Computed values

Q: What does PET-OMat-S (machine-learned potential) give for Y2TiCoSi2 [P-4m2]?
A: The lowest optical phonon at the zone centre (negative if imaginary) is 85.78 cm⁻¹.

Task: estimate the PET-OMat-S (machine-learned potential) result for tetragonal FeCoPt4Ni4 [P4mm].
Answer: energy of formation -0.09 eV per atom

Task: estimate the LDA result for cubic Bi2Pb2O7 [Fd-3m].
Answer: calculated smallest direct gap 1.953 eV

Q: What does HSE06+D3 give for triclinic C16H12N8Se2 [P-1] (remark: doubtful)?
A: The hole mass (harmonic mean over directions) is 3.866 m_e.

Q: What does LDA give for monoclinic Ca2Ti2SnO8 [C2/m] (uniaxially strained by +1.5% along [001])?
A: The hole mass (harmonic mean over directions) is 2.482 m_e.

Task: estimate the BLYP result for trigonal Co2AlSn2 [P-3m1] (+2% equibiaxial strain in (10-10)).
Answer: volume 17.8 Å³ per atom

Task: estimate the PBEsol result for orthorhombic Al2GaPAs2 [Imm2].
Answer: lowest optical phonon at the zone centre (negative if imaginary) 90.53 cm⁻¹, mean electronic relative permittivity 10.10 and long-wavelength refractive index (mean over directions) 3.179

Task: estimate the r2SCAN+D3(BJ) result for hexagonal Y3Pd2In3 [P-62m] (-2.4% equibiaxial strain in (0001)).
Answer: mean in-plane stress, positive in tension -2.533 GPa

Q: What does vdW-DF3-opt1 give for cubic CoAl2 [Fm-3m] (remark: without LO-TO splitting)?
A: The top optical phonon is 327 cm⁻¹.

Q: What does r2SCAN give for orthorhombic Fe2Ru5Si [Pbam] (remark: not the ground state)?
A: The energy of formation is -0.08 eV per atom.

Q: What does r2SCAN give for orthorhombic Al2TiO5 [Pnnm] (at a pressure of 10 GPa) (remark: doubtful)?
A: The hole mass (harmonic mean over directions) is 3.326 m_e.

Task: estimate the rVV10 result for triclinic C4H6O2S2 [P-1] (at a pressure of 4.5 GPa).
Answer: calculated band gap 2.12 eV

Q: What does AM05 give for tetragonal Mn2CuGe [P4/mmm] (AFM ↑↓↑↓)?
A: The largest spin moment on one atom is 2.596 μB and the energy relative to the parallel start is 127.1 meV per Mn atom.

Task: estimate the PET-OMAD-S (machine-learned potential) result for Hf2Ti2C3O [R-3m] (at 15 GPa).
Answer: elastic constant C44 197.4 GPa, Poisson's ratio (Hill average) 0.245, longitudinal speed of sound in a polycrystal 7.128 km/s, transverse speed of sound in a polycrystal 4.145 km/s and elastic Debye temperature 627.7 K

Task: estimate the PBEsol result for Sc2Mn2CSi2 [C2/m] (spins ferromagnetic).
Answer: calculated band gap 0.00 eV

Q: What does PBEsol give for hexagonal Zr3PdNiCuAl3 [P-6]?
A: The lowest optical phonon at the zone centre (negative if imaginary) is 128.9 cm⁻¹.